Compound	Symmetry	Functional	Result
Ba3Sb2S7	C2/c, No. 15	r²SCAN+rVV10	mean phonon frequency (Ba) 87 cm-1; mean phonon frequency (Sb) 120 cm-1; mean phonon frequency (S) 211 cm-1
α-technetium trichloride	-	r²SCAN+rVV10	mean phonon frequency (Tc) 215 cm-1; mean phonon frequency (Cl) 208 cm-1
Bi12TiO20	I23	r²SCAN	mean phonon frequency (Bi) 103 cm-1; mean phonon frequency (Ti) 362 cm-1; mean phonon frequency (O) 362 cm-1
Ca(HSeO3)2·H2O	P-1, No. 2	r²SCAN	mean phonon frequency (Ca) 208 cm-1; mean phonon frequency (H) 1632 cm-1; mean phonon frequency (Se) 245 cm-1; mean phonon frequency (O) 418 cm-1
Sn(SO4)2·2H2O	P2_1/c, No. 14	r²SCAN+rVV10	mean phonon frequency (Sn) 198 cm-1; mean phonon frequency (H) 1605 cm-1; mean phonon frequency (S) 682 cm-1; mean phonon frequency (O) 508 cm-1
CaCrP2O7	P-1, No. 2	r²SCAN+U	mean phonon frequency (Ca) 208 cm-1; mean phonon frequency (Cr) 221 cm-1; mean phonon frequency (P) 644 cm-1; mean phonon frequency (O) 519 cm-1
lanthanum monoxide (LaO)	Fddd, No. 70	r²SCAN+rVV10	mean phonon frequency (La) 121 cm-1; mean phonon frequency (O) 322 cm-1
Ag7NiF12	R-3, No. 148	r²SCAN+U	mean phonon frequency 183 cm-1; Debye temperature of the mean phonon frequency 352 K; widest phonon gap 31 cm-1; zero point energy 34.1 meV/atom; isochoric specific heat at 298 K 0.440 J/(g K)
ordered Hf0.5Ti0.5S2	P2/m, No. 10	r²SCAN+rVV10	mean phonon frequency (Hf) 109 cm-1; mean phonon frequency (Ti) 189 cm-1; mean phonon frequency (S) 258 cm-1
CsCl-type LaTl	Pm-3m, No. 221	r²SCAN	mean phonon frequency (La) 81 cm-1; mean phonon frequency (Tl) 55 cm-1
Ba3Sr3NbO8	R-3m	r²SCAN	mean phonon frequency (Ba) 91 cm-1; mean phonon frequency (Sr) 127 cm-1; mean phonon frequency (Nb) 226 cm-1; mean phonon frequency (O) 315 cm-1
YBiO3	C2/c, No. 15	r²SCAN	mean phonon frequency (Y) 189 cm-1; mean phonon frequency (Bi) 106 cm-1; mean phonon frequency (O) 375 cm-1